trigonal ordered Ga₀.₅Al₀.₅As [P3m1], P3m1 ordering, 33% unlike pairs by DFT (PBEsol) => formation energy -0.36 eV/atom
monoclinic YNbO₄ [P2₁/c], uniaxially strained by -1.2% along [001] by DFT (PBE) => longest distance from Nb to its first shell of neighbours 2.061 Å, mean transverse strain 0.396 %
orthorhombic RuMnO₄ [Pmmm] by SevenNet-l3i5 (machine-learned potential) => shear modulus (Hill average) 68.95 GPa, Young's modulus (Hill average) 181.5 GPa
tetragonal AgGaO₂ [P4/mmm] by DFT-LDA => mean Fermi velocity 2.248 10⁵ m/s
rhombohedral ordered PbTe₀.₇₅Se₀.₂₅ [R3m] by DFT (PBEsol) => elastic constant C33 51.33 GPa, elastic constant C44 34.64 GPa, Poisson's ratio (Hill average) 0.257, longitudinal speed of sound in a polycrystal 2.887 km/s, transverse speed of sound in a polycrystal 1.650 km/s, elastic Debye temperature 170.9 K
monoclinic Sn₂Si₂SO₇ [Cm] by SCAN (remark: doubtful) => hole mass (harmonic mean over directions) 1.115 m_e
cubic ordered Rb₀.₅K₀.₅CaF₃ [Fm-3m], uniaxially strained by +1% along [001] by HSE06@PBE => calculated band gap 8.52 eV
Mo2SSe2Te [P3m1], +1.5% biaxial strain in the (0001) plane by rev-vdW-DF2 => hole mass (harmonic mean over directions) 0.908 m_e, energy relative to the unstrained cell 5.701 meV/atom, mean in-plane stress, positive in tension 2.979 GPa
BaSrZr2O6 [Amm2], +1.2% uniaxial strain along [001] by r2SCAN meta-GGA => volume 14.7 Å³/atom
trigonal CuAlTe₂ [P3m1] by DFT (PBEsol) => formation energy -0.21 eV/atom
OsFe3B8 [Amm2], on the lattice of OsRu3B8 by r2SCAN meta-GGA => density of states within about 0.4 eV of the Fermi level 0.336 states/eV per atom
ZrNbO2 [P-6] by DFT (PBE) => density 7.231 g/cm³, mean distance to the nearest neighbour 2.160 Å, lattice constant a 5.100 Å, lattice constant c 6.610 Å, mean distance from the Nb site to its 6 nearest neighbours 2.250 Å